Computed values

Cu<sub>6</sub>GaGe in Pmm2 by DFT-r2SCAN -> imaginary dielectric function ε<sub>2</sub> (interband only) at 3 eV 13, imaginary dielectric function ε<sub>2</sub> (interband only) at 5 eV 7.8
6H-RbMgCl<sub>3</sub> in P6<sub>3</sub>/mmc by r2SCAN+rVV10 -> m*<sub>DOS</sub> (electrons) 0.44 m0, N<sub>c</sub> at 300 K 7.4e+18 per cm³, energy separation to the next conduction band 0.09 eV, hole effective mass m<sub>p</sub>* 2.3 m0, hole DOS effective mass 2.0 m0, N<sub>v</sub> at 300 K 7.1e+19 per cm³
BaAlGe in P-6m2 by DFT-r2SCAN -> mean Ba Bader volume 29.6 Å³, mean Al Bader volume 17.0 Å³, mean Ge Bader volume 38.7 Å³
MgFeRhO<sub>4</sub> in P4<sub>1</sub>22 by r2SCAN+U -> formation energy -1.8 eV per atom
W2OF8 in P1 by r2SCAN+U+rVV10 -> O-site V<sub>zz</sub> 5.51 ×10²¹ V/m², electric field gradient asymmetry η at the oxygen nucleus 0.65, modulus of the oxygen nuclear quadrupole coupling e²Qq/h 3.41 MHz, highest ν<sub>NQR</sub>(O) 0.957 MHz
Sr<sub>2</sub>Be<sub>2</sub>SnO<sub>6</sub> in R-3m by DFT-r2SCAN -> computed band-gap energy 3.7 eV
CuScSnS<sub>3</sub> in Pnma by DFT-r2SCAN -> nearest-neighbour bond length d(Cu–S) 2.30 Å, nearest-neighbour bond length d(Sc–S) 2.57 Å, nearest-neighbour bond length d(Sn–S) 2.63 Å
BaZn<sub>2</sub>P<sub>2</sub> in I4/mmm by DFT-r2SCAN -> m*<sub>DOS</sub> (electrons) 0.37 m0, N<sub>c</sub> at 300 K 5.7e+18 per cm³, energy separation to the next conduction band 0.99 eV, hole effective mass m<sub>p</sub>* 0.42 m0, hole DOS effective mass 0.52 m0, N<sub>v</sub> at 300 K 9.4e+18 per cm³
α-Bi<sub>2</sub>Ti<sub>4</sub>O<sub>11</sub> by DFT-r2SCAN -> Bi-site V<sub>zz</sub> -52.6 ×10²¹ V/m², electric field gradient asymmetry η at the bismuth nucleus 0.29, modulus of the bismuth nuclear quadrupole coupling e²Qq/h 537 MHz, highest ν<sub>NQR</sub>(Bi) 88.8 MHz
ScZnAlGe2 in P3m1 by DFT-r2SCAN -> average interband ε₂ between 800 and 2500 nm 16
CuScSb<sub>2</sub>S<sub>5</sub> in Cmc2<sub>1</sub> by r2SCAN+rVV10 -> conduction-band effective mass along a 0.24 m0, electron effective mass along [010] 0.41 m0, electron mass parallel to the c-axis 1.0 m0
C<sub>18</sub>H<sub>20</sub>O<sub>8</sub>P<sub>2</sub>Pb in C2 by r2SCAN+rVV10 -> 2p-projected electron count per C site in the occupied bands 2.9, normalized first moment of the occupied C 2p projected density of states about the VBM -4.16 eV, 3p-projected electron count per P site in the occupied bands 1.6, normalized first moment of the occupied P 3p projected density of states about the VBM -5.12 eV, 2p-projected electron count per O site in the occupied bands 4.8, normalized first moment of the occupied O 2p projected density of states about the VBM -3.03 eV
Zr<sub>3</sub>Ti<sub>4</sub>As<sub>4</sub> in Immm by DFT-r2SCAN -> imaginary dielectric function ε<sub>2</sub> (interband only) at 0.5 eV 42, imaginary dielectric function ε<sub>2</sub> (interband only) at 0.75 eV 37, imaginary dielectric function ε<sub>2</sub> (interband only) at 1 eV 31, imaginary dielectric function ε<sub>2</sub> (interband only) at 1.25 eV 29, imaginary dielectric function ε<sub>2</sub> (interband only) at 1.5 eV 26, imaginary dielectric function ε<sub>2</sub> (interband only) at 2 eV 19
Ca<sub>2</sub>NiPdSn<sub>4</sub> in Amm2 by DFT-r2SCAN -> lightness (L*) 77, CIE 1976 a* coordinate 1, CIE 1976 b* coordinate 0.00, chroma C* 1
Ca<sub>3</sub>Mg<sub>2</sub>Ga<sub>4</sub> in C2/m by DFT-r2SCAN -> formation energy -0.4 eV per atom
MgMnP in P4/nmm by DFT-r2SCAN -> imaginary dielectric function ε<sub>2</sub> (interband only) at 0.5 eV 19, imaginary dielectric function ε<sub>2</sub> (interband only) at 0.75 eV 12, imaginary dielectric function ε<sub>2</sub> (interband only) at 1 eV 12, imaginary dielectric function ε<sub>2</sub> (interband only) at 1.25 eV 12, imaginary dielectric function ε<sub>2</sub> (interband only) at 1.5 eV 14, imaginary dielectric function ε<sub>2</sub> (interband only) at 2 eV 15